Simulation summary

1. H_i near a-SiO2 on β-Ga2O3(010), 2.1 Å into the β-Ga2O3 from interface 2, bonded to 1 O at charge +1, bonded to 1 O at charge -1: TASK (remark: one site in one model; the H stays a proton, with its electrons on the stack's own atoms; the same calculation in HSE06 missed its lab check) charge transition level (CTL) +1/-1 with the β-Ga2O3 VBM set to zero 3.84 eV
2. F diffusion into the Si/Ti-terminated TiSi(210) surface, axes b < c < a, 1.0 F atoms/nm², from its most stable site up to 2.15 Å deep to that 2.15 to 4.3 Å deep: RPBE + harmonic transition-state theory on rescaled rev-vdW-DF2 geometries and vibrations (remark: not checked against measurements; a host atom moved far off its site; the saddle leads to a state with a displaced host atom) common logarithm of the first-order rate constant (s⁻¹) at 200 °C 1.3, common logarithm of the first-order rate constant (s⁻¹) at 300 °C 3.3, common logarithm of the first-order rate constant (s⁻¹) at 400 °C 4.7
3. a-In–Ga–Zn–O with cation ratio In:Ga:Zn = 2:3:1, In atom (bonded to 5 O; to 6 O without the defect; 2.34 Å from the defect) at an O vacancy (charge +2; the missing O was bonded to 4 In; nearest metals In at 2.0 Å, In at 2.3 Å, In at 2.3 Å, In at 2.4 Å and Ga at 3.8 Å): HSE06 on r2SCAN geometries (remark: such values missed their lab check, which had only other elements; a learned potential made the glass; includes a lasting rearrangement of the glass) ¹¹⁵In NQCC (C_Q) -101 MHz
4. α-AlF3(01-12) at its sixfold site, reaction AlBr* + F* + SiBr4(g) → AlBr2* + SiFBr3(g) at a top Al atom (originally bonded to 6 F), 1.92 nm² cell: rev-vdW-DF2//r2SCAN+rVV10 (remark: not checked against measurements; a state may be metastable) ΔE_uptake of the ligand 0.42 eV
5. GaN(10-10) surface with each top-layer Ga capped by one NH2 and each top-layer N by one H, band of the N-H stretch of weakly hydrogen-bonded NH bonded to three Ga (one mode per cell) at the reacting site after the step N-H* + HfCl4 → N-HfCl3* + HCl, 1.0 nm² cell: PBEsol (remark: the product may have lower forms) average length of the bonds undergoing the stretching vibration 1.038 angstrom
6. substitutional P–V_Ru pair diffusion along the Σ3 (111)[1-10] symmetric tilt grain boundary in CsCl-type RuAl: PBEsol (remark: not checked against measurements; the defect's lowest form includes an antisite, and might come apart; a path might leave an antisite behind) migration activation energy E_a,m parallel to [1-10] 2.32 eV, migration activation energy E_a,m parallel to [11-2] 2.32 eV
7. gas-phase reaction Ru(C2H5)Cp(CO)2 + Si(NH2)4 → Ru(C2H5)(NH2)(CO)2 + Si(NH2)3(cyclo[CHCHCHCHCH]), second reactant: a molecular model of an amino group; surface modeled: silicon nitride: transition-state theory with Eckart tunneling on r2SCAN-D4//ωB97X-D3(BJ) (remark: not checked against measurements; in ωB97M-V at 300 °C it's limited by the products' separation, so only an upper bound; another of the model's groups binds in the highest saddle, which may lie too low) log10(k_∞/cm³ molecule⁻¹ s⁻¹) at 100 °C -40.0, log10(k_∞/cm³ molecule⁻¹ s⁻¹) at 200 °C -33.1, log10(k_∞/cm³ molecule⁻¹ s⁻¹) at 300 °C -29.3, log10(k_∞/cm³ molecule⁻¹ s⁻¹) at 400 °C -27.3
8. CCCHCHO* → CCCHCO* + H* on Ir(100): harmonic transition-state theory on rev-vdW-DF2 (remark: this method missed its lab check on barriers) base-10 logarithm of the forward reaction rate constant in s⁻¹ at 200 °C 8.3, base-10 logarithm of the forward reaction rate constant in s⁻¹ at 300 °C 9.3, base-10 logarithm of the forward reaction rate constant in s⁻¹ at 400 °C 9.9, log10 of the backward rate constant in site⁻¹ s⁻¹ at 300 °C and unit coverages 5.2
9. CuCl(110), reaction Cu(CF3COO)* → Cu vacancy + Cu(CF3COO)(g) at a top Cu atom (originally bonded to 3 Cl), 1.60 nm² cell: rev-vdW-DF2//r2SCAN+rVV10 (remark: not checked against measurements; the whole slab distorted, so it may not be the real surface) energy to desorb the etch product 2.62 eV
10. bare Cu(111), surface Cu atom (bonded to 9 Cu, and to C of the adsorbate; 0.1 Å above the adsorbate-free surface's top heavy atom; one of 6 alike) beside the adsorbed product of the step AlMe2* → AlMe* + Me* (earlier: AlMe3 monomer dissociates at its bond to Me), coverage 1.14 per nm²: r2SCAN ΔSCF on r2SCAN+rVV10 geometries (remark: its lab check passed, but had no case like this; the product may have lower forms) E_B(Cu 2p3/2) (E_F = 0, calibrated to one experimental line) 932.60 eV, Cu 2p3/2 core-level shift with respect to the substrate line -0.20 eV, initial-state contribution to the Cu 2p3/2 core-level shift relative to the substrate peak -0.23 eV, Cu 2p3/2 core-level shift from the substrate line (final-state part only) 0.03 eV
11. gas-phase protolysis Al(CH3CH(CH3)O)(CH3)F + HF → Al(CH3CH(CH3)O)F2 + CH4: ωB97X-D3(BJ) ΔS‡(298 K, 1 bar) relative to separated reactants on the singlet surface -146.2 J/(mol K), zero-point energy correction to the activation enthalpy from separated reactants (singlet pathway) 1.9 kJ/mol
12. ferroelectric LiNbO3, iron incorporated on the niobium sublattice (Fe_Nb): DD-RSH-CAM (remark: less sure for a partly filled d or f shell; an unsure finite-size correction; the carriers may be the host's own; a charge may not be stable; this method missed its lab check) trap level E_t − E_v (+6/+5) 1.26 eV, trap depth E_c − E_t (+6/+5) 4.94 eV
13. prereaction complex for the ligand exchange WH(O)F3(g) + BH3(g) → WH2(O)F2(g) + BH2F(g), singlet: PBE0-D3(BJ)//ωB97X-D3(BJ) (remark: not checked against measurements) ΔH(298 K) relative to separated reactants -115.2 kJ/mol
14. N dangling bond (backed by two Si) near the interface of Si3N4 on GaN(1-100), 3.1 Å into the amorphous Si3N4 from interface 1, total charge 0, reaction: N• + H2 → N-H + H: LC-ωPBE (remark: one path at one site in one model; not checked against measurements) E_a (forward) 0.28 eV, reverse energy barrier 0.95 eV, ΔE = E_final − E_initial -0.68 eV
15. CH3CHC adsorbed on Ti5Si3(0001) exposing both Si and Ti atoms: rev-vdW-DF2 (remark: the program warned about an electronic state) minimum bond length from adsorbed-species carbon to surface titanium 2.00 angstrom, minimum bond length from adsorbed-species carbon to surface silicon 2.03 angstrom, longest C-C bond length in the adsorbate 1.50 angstrom, longest carbon-hydrogen bond length in the adsorbate 1.13 angstrom
16. Si–C bond-breaking reaction of Si(OH)F2-CH2SiH3 (a cluster modeling SiC or SiCO) with NH2O⁻ in water, 3 further explicit waters, etchant at 1 mol/L, associative path: PBE0-D3(BJ)/SMD//B3LYP-D4 (remark: this method missed its lab check) Gibbs free energy barrier at 25 °C (largest rise from the reactants or any preceding minimum, including off-path minima) 113.9 kJ/mol, log₁₀(k_TST/s⁻¹) per bond (25 °C, [etchant] = 1 M) -7.2